crystal  symmetry  method  result
BiY3Tl4S8  R-3m  r2SCAN+rVV10  bismuth 6p occupation number per atom 2.1; sulfur 3p occupation number per atom 4.7; barycentre of the filled part of the S 3p band referenced to the valence band edge E_v -2.55 eV
InCo2Nd  Pmma  r²SCAN  indium 5p occupation number per atom 2.3; indium 5p band centre (filled states only, Fermi level at zero) -2.42 eV
La8NiRuRh2  P2/m  r²SCAN  lanthanum 5d occupation number per atom 2.1; lanthanum 5d band centre (filled states only, Fermi level at zero) -1.79 eV; lanthanum 4f occupation number per atom 0.2; lanthanum 4f band centre (filled states only, Fermi level at zero) -2.00 eV; nickel 3d occupation number per atom 8.8; nickel 3d band centre (filled states only, Fermi level at zero) -2.34 eV
MnTeS  P3m1  r2SCAN+rVV10  manganese 3d occupation number per atom 5.4; manganese 3d band centre (filled states only, Fermi level at zero) -3.46 eV; tellurium 5s occupation number per atom 1.9; tellurium 5s band centre (filled states only, Fermi level at zero) -11.44 eV; tellurium 5p occupation number per atom 4.2; tellurium 5p band centre (filled states only, Fermi level at zero) -3.07 eV